ωB97M-V//r²SCAN+rVV10 predicts that the reaction Hf(acnac)3* + F* → Hf vacancy + HfF(acnac)3(g) (acnac = 4-iminopent-2-en-2-olate) at a top Hf atom (originally bonded to 6 F) on (100) facet of HfF₄ (cell area 1.52 nm²) (remark: not checked against measurements; a state may be metastable) has a desorption energy (E_des) of the etch product of 3.66 eV.
r2SCAN predicts that an extra Ir atom in amorphous SrTiO3 (charge +2, Fermi level at mid-gap, mean over cells' lowest sites) (remark: not checked against measurements; a learned potential made the glass) has an insertion energy relative to bulk Ir of 2.36 eV and a solution energy relative to a free iridium atom of -4.75 eV.
PBE0-D3(BJ)/SMD//B3LYP-D4 gives the aqueous cleavage of the Si-O bond of Si(OH)3-OSi(OH)3 (a cluster model of SiO2) by HF (2 further explicit waters, etchant at 1 mol/L, associative path) (remark: this method missed its lab check) a largest free energy barrier at 25 °C measured from the reactants or any preceding minimum of 57.2 kJ mol⁻¹ and a lg(k/s⁻¹) per bond from Eyring theory at 25 °C and c(etchant) = 1 mol/L of 2.8.
HSE06 on r²SCAN geometries predicts that ruthenium diffusion by exchange with a vacancy in HfC [Fm-3m, cubic] (replacing carbon, with a carbon-site vacancy as its partner) (remark: not checked against measurements; a hybrid on so coarse a k-mesh is unreliable in a metal; activation energies built on it missed their lab check) has a migration barrier in all three dimensions of 2.65 eV.
harmonic transition-state theory on optB88-vdW//rev-vdW-DF2 gives the reaction Cu(P(CH3)3)(Cp)* → Cu(cyclo[CCHCHCHCH])(P(CH3)3)* + H* on Al-terminated θ-CuAl2(001) precovered with 6.6 CH3 per nm² (A = 1.83 nm²) (remark: the same calculation in rev-vdW-DF2 missed its lab check on clean surfaces' barriers; the layer rearranges into a higher form than its reference, and a lower one may exist; may be too fast, as any rise to the separated fragments isn't counted) a log10 of the reactive sticking coefficient at 300 °C, neglecting site blocking by the layer of -7.4.
harmonic transition-state theory on rev-vdW-DF2 gives the elementary step MoOCl₄* → MoCl₄* + O* on Mo₃Si(110) (Si termination) with CH₃ pre-adsorbed at 5.9 per nm² (A = 1.35 nm²) (remark: this method missed its lab check on clean surfaces' barriers; the layer rearranges into a higher form than its reference, and a lower one may exist; may be too fast, as any rise to the separated fragments isn't counted) a decadic logarithm of the forward rate coefficient in s⁻¹ at 200 °C of 5.5, a decadic logarithm of the forward rate coefficient in s⁻¹ at 300 °C of 6.7, a decadic logarithm of the forward rate coefficient in s⁻¹ at 400 °C of 7.5 and a log10 of the reactive sticking coefficient at 300 °C, neglecting site blocking by the layer of 0.0.
BEEF-vdW on rev-vdW-DF2 geometries predicts that an ordered monolayer of the alkene C6H12 (Ge-H* + R-CH=CH2 → Ge-CH2CH2R*, R = butyl) on hydrogen-terminated germanium (111) surface with a single hydrogen atom on every outermost germanium atom (molecules packed at 4.81 per nm², 2 to a cell) (remark: not checked against measurements) has a per-molecule reaction energy ΔEr (from the uncoated surface and gaseous reactant, ΔEr < 0 favorable) of -1.28 eV.
HSE06 gives gallium on the zirconium site neighboring germanium on the zirconium site in monoclinic ZrO₂ (charge 0, spin 1/2, about C1 symmetry, nucleus: Zr with 7 O at 2.02 to 2.37 Å, 2.37 Å from the atom with the most spin) (remark: a lower, rearranged state exists; the isotropic part lacks core polarization) a ⁹¹Zr anisotropic hyperfine coupling constant b (A∥ = a + 2b) of -2.25 MHz.
LC-ωPBE-D3(BJ)/SMD//B3LYP-D4 with no outer waters and a literature proton hydration energy predicts that the aqueous equilibrium [Hf(H3SiO4)(OH)(H2O)5]²⁺ ⇌ [Hf(H3SiO4)(OH)2(H2O)3]⁺ + H2O + H⁺ (ligand, in any protonation state: silicate) (remark: the same calculation in ωB97M-V/SMD missed its lab check; the method's mean absolute error on like measurements is 4.1 log units) has an acid ionization constant (pK_a) at 25 °C of -2.1.
HSE06 ΔSCF on r²SCAN+rVV10 geometries predicts that a C atom (bonded to O and W; one of 6 alike) of intact adsorbed W(CO)6 on bare (101) surface of anatase TiO₂ (adsorbate coverage of 0.86 per nm²) (remark: its lab check passed, but had no case like this) has an EB(C 1s) (adsorbate-free surface E_vac = 0, calibrated to one experimental line) of 293.63 eV.
ωB97M-V/SMD//B3LYP-D4 predicts that the splitting of the silicon model compound Si(SiH₃)F₂-SiH₃ at the Si-Si bond by the OH⁻ anion in water (6 additional explicit water molecules, 1 M etchant, associative mechanism) (remark: this method missed its lab check; the vibrations don't confirm a saddle) has a largest free energy barrier at 25 °C measured from the reactants or any preceding minimum of 41.1 kJ mol⁻¹ and a lg(k/s⁻¹) per bond from Eyring theory at 25 °C and c(etchant) = 1 mol/L of 5.6.
HSE06//r²SCAN+rVV10 gives the removal of one surface atom as SiBr4(g) on pristine p(2×2)-reconstructed Si₀.₅Ge₀.₅(100) slab with tilted dimers after Br adsorption at 13.1 per nm² (cell area 1.23 nm²) (remark: not checked against measurements; a rebuilt layer, which a real surface needn't reach; an upper bound; one random arrangement of the alloy) an energy of removal at the most favourable site found, using surface ligands where any are needed of -0.50 eV.
r²SCAN+rVV10 gives one cadmium atom on an unsupported, defect-free monolayer of 1T-HfS₂ (relaxed adsorption geometry) an electrons lost by Cd according to Bader charge analysis of 0.18 e, a Hirshfeld spin moment of Cd of 0.00 μ_B, a total spin magnetic moment of 0.0 μ_B and a shortest Cd–S distance d_min of 3.28 Å.
r2SCAN gives an O atom (bonded to 3 In and 1 Ga; 3.10 Å from the defect) at interstitial H (charge -1; as a hydroxyl; nearest metals Ga at 2.4 Å, In at 2.5 Å, In at 2.7 Å, In at 2.9 Å and In at 3.0 Å) in amorphous indium gallium oxide with an atomic In:Ga ratio of 2:1 (remark: such values missed their lab check; a learned potential made the glass; the structure isn't a minimum in HSE06; it may ionize in a larger cell; metals trap two of the electrons, and in HSE06 such forms are almost never as stable as charge +1) a ¹⁷O QCC (C_Q) of -1.91 MHz and an EFG asymmetry parameter η of 0.89.
r²SCAN on HSE06 geometries predicts that As on Ga's site next to Sn on Ga's site in zinc-blende GaAs [F-43m] (charge 0, spin 1/2, about Cs symmetry, nucleus: As with 3 Ga at 2.44 to 2.45 Å and 1 As at 2.51 Å, 2.51 Å from the atom with the most spin) has a quadrupole coupling constant e²qQ/h of ⁷⁵As of 50.7 MHz and a spin-up minus spin-down electron count in the atom's Voronoi cell of 0.100 electrons.
r2SCAN predicts that a missing arsenic atom in zinc blende AlAs [F-43m, cubic] (μ_tot(q = +1) = 0 μB, μ_tot(q = 0) = 1 μB) (remark: one charge is never the lowest (negative U); the carrier changes its orbital on the way; such barriers missed their lab check, and real ones can be far lower) has a Marcus-theory energy barrier to electron capture, initial charge +1 of 0.01 eV and a ΔEb for h⁺ capture (Marcus), initial charge state 0 of 0.19 eV.
r²SCAN + T-matrix and Boltzmann transport gives a ruthenium interstitial in wurtzite AlN [P6₃mc, hexagonal] (q = +2, w/o free-carrier scattering, directional avg.) (remark: this method missed its lab check on dopants that give free carriers; the defect's scattering is probably a little low) a κph (T = 300 K, n_def = 1 × 10¹⁷ cm⁻³) of 343 W/mK, a 300 K lattice thermal conductivity at a defect density of 1E18 cm-3 of 333 W/mK, a phonon thermal conductivity at 300 K and a defect density of 1 × 10¹⁹ cm⁻³ of 266 W/mK, a lattice contribution to the thermal conductivity at 300 K with 1 × 10²⁰ defects per cm³ of 117 W/mK and a kL (300 K, defect conc. 1e21 cm⁻³) of 33.9 W/mK.
RPBE ΔSCF on r²SCAN+rVV10 geometries predicts that an F atom (bonded to Al of the surface; one of 2 alike) of reacted MoF6 (split into F4Mo (on Al) and 2 × F (on Al)) on bare Al(111) (coverage 0.91 per nm²) (remark: not checked against measurements; other products may be lower) has a F 1s BE shift (after adding the work function of the surface without adsorbates, reference: F attached to Mo in MoF₆ vapor) of -5.26 eV.
ωB97X-D3(BJ) gives the gas-phase abstraction Rh(EtCp)(cod) + OH → Rh(cyclo[C(CH2CH2)CHCHCHCH])(cod) + H2O (cod: 1,5-cyclooctadiene) a ΔS‡ (298 K, 1 bar, doublet path, vs. separated reactants) of -116.8 J/(mol K) and a ZPE contribution to ΔH‡ relative to the separated reactants on the doublet surface of -7.6 kJ mol⁻¹.
r²SCAN+rVV10 predicts that a free-standing (101) film of 6 cation layers cut from tetragonal (P42/nmc) HfO2 (indexed on a 3.6 × 3.6 × 5.2 Å cell, bare, doped with 1 Mg for Hf and 1 O vacancy per 45 Å² cell, dopants in the second cation layer) (remark: not checked against measurements; the doped film is only metastable) has a mean change on doping in the bond vectors of cation layer 1, counted from the face near the dopants of 0.55 Å, a mean change on doping in the bond vectors of cation layer 2, counted from the face near the dopants of 0.46 Å, a mean change on doping in the bond vectors of cation layer 3, counted from the face near the dopants of 0.16 Å, a mean change on doping in the bond vectors of cation layer 4, counted from the face near the dopants of 0.05 Å, a mean change on doping in the bond vectors of cation layer 5, counted from the face near the dopants of 0.02 Å and a mean change on doping in the bond vectors of cation layer 6, counted from the face near the dopants of 0.02 Å.
harmonic transition-state theory on optB88-vdW//rev-vdW-DF2 gives cyclo[C(CHCH₂)CHCHCHCH]* + O* → cyclo[C(CHCH)CHCHCHCH]* + OH* on Rh(100) (remark: the same calculation in rev-vdW-DF2 missed its lab check on barriers) a log10 of the site-normalized forward rate constant in s⁻¹ at unit coverages, 200 °C of 0.2, a log10 of the site-normalized forward rate constant in s⁻¹ at unit coverages, 300 °C of 2.4, a log10 of the site-normalized forward rate constant in s⁻¹ at unit coverages, 400 °C of 3.9 and a log10 of the site-normalized backward rate constant in s⁻¹ at unit coverages, 300 °C of 3.0.
PBEsol predicts that the antipolar Pbca phase of Hf₀.₇₅Zr₀.₂₅O₂ with 6.25% Ti substitution on the cation sublattice (stress-free, Hf₂₃Zr₇Ti₂O₆₄ SQS supercell, one configuration) (remark: not checked against measurements) has a pseudocubic lattice parameter, shortest axis of 4.979 Å, an intermediate pseudocubic lattice constant of 5.037 Å and a longest pseudocubic axis of 5.209 Å.
r2SCAN gives a Ga atom (bonded to 4 O; 2.67 Å from the defect) at interstitial H (charge +1; as a hydroxyl; nearest metals Zn at 2.4 Å, Ga at 2.4 Å, Ga at 2.5 Å, Zn at 2.6 Å and Ga at 2.7 Å) in amorphous gallium zinc oxide with an atomic Ga:Zn ratio of 2:1 (remark: not checked against measurements; a learned potential made the glass; without the cell's charged background, about 0.2 eV higher per unit of positive charge; with the core hole its sign may differ) an initial-state Ga 1s core-level binding energy shift relative to the Ga average in the defect-free film of -0.05 eV and a Ga 1s BE shift (initial state only, same atom, defective minus pristine) of 0.13 eV.
r²SCAN ΔSCF on HSE06 geometries predicts that an O atom (bonded to 1 Si at 1.67 Å and 2 Al at 1.76 to 1.79 Å; 3.1 Å from the defect's centre; 2.3 Å into the amorphous Al2SiO5 from the interface at the Ga face (0001) of GaN) at a Ga dangling bond (backed by three N) with added Cl (charge 0; 0.1 Å into the GaN from the interface at the Ga face (0001) of GaN) in a stack of GaN(0001)–Al₂SiO₅ interface structure (remark: atoms' shifts narrowly missed their lab check; one small model of the interface; includes a wider rearrangement of the stack) has an O 1s core-electron binding energy shift (ΔCEBE), zeroed at the interior average of the amorphous Al₂SiO₅ film without the defect of 0.56 eV.
LAK ΔSCF on r²SCAN geometries gives an O atom (neighbours Ga at 1.85 Å (which has 4 O), In at 2.10 Å (5 O), In at 2.16 Å (5 O)) in amorphous indium gallium oxide with an atomic In:Ga ratio of 1:2 (quenched sample no. 5, free of defects) (remark: not checked against measurements; a learned potential made the glass) a XPS chemical shift ΔEb of the O 1s level relative to its mean in the defect-free film of 0.27 eV.
rev-vdW-DF2 gives solid Mg(tmeda)(hfac)2 (molecular solid crystallizing in C2/c, primitive cell containing 2 formula units) (remark: this method missed its lab check on differences between like compounds; melting and decomposition are ignored; this method overstates metal-organics' vapor pressures, on average over tenfold; this functional's sublimation energies depend on the pseudopotentials) a common logarithm of the equilibrium vapor pressure in Pa at 25 °C of -1.7, a common logarithm of the equilibrium vapor pressure in Pa at 50 °C of -0.1, a common logarithm of the equilibrium vapor pressure in Pa at 100 °C of 2.4, a common logarithm of the equilibrium vapor pressure in Pa at 150 °C of 4.3 and a temperature for a sublimation pressure of 1 Torr of 367 K.
rev-vdW-DF2 predicts that the band of the Si-O stretch of OH bonded to Si (the lower in wavenumber of 2 such; one mode per cell) at the reacting site after the step O-SiMe3* + SiH(NMe2)3 → O-SiH(NMe2)2* + SiMe3(NMe2) (earlier: SiMe3(NMe2) binds at O-H and loses NMe2 as HNMe2) on α-cristobalite SiO₂(101) surface with 4.9 single silanol groups per nm² (simulation cell of 1.6 nm²) (remark: the product may have lower forms) has a mean internuclear distance r of the bonds taking part in the stretch of 1.644 Å.
rev-vdW-DF2 gives subsurface interstitial S under the Ru(10-10) surface (1.4 S atoms/nm², most stable site 2.15 to 4.3 Å deep) (remark: this method missed its lab check on pure metals; metastable, as a structure with a displaced host atom lies lower) an E_abs(S) relative to gas-phase H₂S minus H₂ (negative = energetically favorable) of 3.70 eV and an E_rel with respect to S_ads of 6.52 eV.
rev-vdW-DF2//r²SCAN+rVV10 gives the etch step (*Si)2(*SiCl)SiCl + Cl(g) → (*Si)2SiCl2 + *SiCl• (Cl• breaking the Si-Si dimer bond; biaxially strained by +2%) on Si(100)-(2×1) passivated with one Cl per dimer atom (two per dimer) (cell area 1.23 nm²) (remark: not checked against measurements; without the halogen atom's spin-orbit coupling) a ΔE_ads before reaction (negative if bound) of -0.40 eV and a reaction energy referenced to the separated reactants of -1.76 eV.
r²SCAN+rVV10 predicts that the band of the bend of OH bonded to two Hf (the highest in wavenumber of 6 such; one mode per cell) on amorphous HfO₂ slab bearing 6.7 OH per square nanometer of surface (simulation cell of 1.2 nm²) (remark: not checked against measurements; one small patch, and a learned potential made the glass) has an IR band intensity per simulation cell (electric field along the surface normal) of 3.2 km/mol.
PBEsol on r²SCAN geometries predicts that chromium on the aluminum site in Mo₃Al [Pm-3n, cubic] (rich limits from the elemental reference phases or the onset of spontaneous vacancy formation, neglecting secondary compound phases) (remark: not checked against measurements) has a dissolution energy of Cr from bulk Cr (Mo-rich) of 0.85 eV and a dissolution energy of Cr from bulk Cr (Al-rich) of 1.80 eV.
G0W0@ωB97X-D3(BJ)//ωB97X-D3(BJ) gives gaseous SnCl(OH)3 (name: chlorotrihydroxotin) (remark: not checked against measurements) a BE of occupied level 8 (levels counted from the highest, degeneracies grouped) of 25.3 eV and a BE of occupied level 9 (levels counted from the highest, degeneracies grouped) of 31.1 eV.